Calculated properties

When a statistically disordered mixed crystal of Y$_{5}$Ge$_{0.75}$Ga$_{2.25}$ in No. 193 is calculated with DFT (r2SCAN), the mean nearest neighbour distances (Y–Ge) is 3.06 Å and the mean nearest neighbour distances (Y–Ga) is 3.07 Å.
When H at an interstitial site in cubic zinc peroxide is calculated with r²SCAN with HSE06 band edges, the transition level above valence band (0/-1) is 1.13 eV and the transition level below conduction band (0/-1) is 3.34 eV.
When Ru interstitial migration in orthorhombic disilicon dinitride oxide in No. 36 (+1 charge state, unpaired electrons: 3) is calculated with hybrid DFT (HSE06), the migration barrier (along [0 0 1]) is 0.59 eV.
We ran DFT (r2SCAN) on the (001) surface plane of orthorhombic Pd$_{3}$Bi in No. 51 (top layer half a layer of Pd, then Pd$_{2}$Bi$_{2}$) and found that its work function is 4.51 eV.
We ran hybrid DFT (HSE06) on the (101) surface plane of tetragonal HgCdSe$_{2}$ in No. 122 (top layer half a layer of Hg, then Se and Hg, from the bulk band edges) and found that its ionization potential is 6.26 eV.
When tetragonal TlReO$_{2}$F$_{4}$ in No. 113 is calculated with r²SCAN+rVV10, the volume is 17.4 Å³ per atom.
We ran r²SCAN with HSE06 band edges on Tb replacing Ba in orthorhombic Ba$_{5}$Si$_{2}$N$_{6}$ in No. 19 (site 4a at 0.17 0.74 0.23, in equilibrium with the phases into which the crystal would decompose) (remark: further charges may be stable) and found that its formation energy with Fermi level in mid gap is 0.58 eV.
We ran DFT (r2SCAN) on the (0001) surface of Y3P2Se in P-3m1 (ending in half a plane of Se over Y) and found that its outer atoms move out from slab middle (Se) is -0.12 Å.
We ran r²SCAN with HSE06 band edges on a vacant La site in weberite-type La$_{3}$TaO$_{7}$ (site 4a at 0 0 0) (remark: By its imaginary polar vibration the perfect crystal would distort at 0 K, and these numbers are for the undistorted form) and found that its unpaired electrons (charge +3) is 0.00, its unpaired electrons (charge +2) is 1, its unpaired electrons (charge +1) is 0.00, its unpaired electrons (charge 0) is 1, its unpaired electrons (charge -1) is 0.00 and its unpaired electrons (charge -3) is 0.00.
When Zn on the Ag site in trigonal AgZnAlF$_{6}$ in No. 163 is calculated with r²SCAN with HSE06 band edges, the unpaired electrons (charge +1) is 0.00, the unpaired electrons (charge 0) is 1 and the unpaired electrons (charge -1) is 0.00.
When the (101) surface plane of tetragonal SrFe$_{2}$P$_{2}$ in No. 139 (top layer P, then Fe) is calculated with DFT (r2SCAN), the work function is 4.59 eV.
When S vacancy in AgHg2BS4 in Pmn21 (site 4b at 0.21 0.68 0.58) is calculated with r²SCAN with HSE06 band edges (remark: further charges may be stable), the transition level above valence band (+2/0) is 0.71 eV and the transition level below conduction band (+2/0) is 0.93 eV.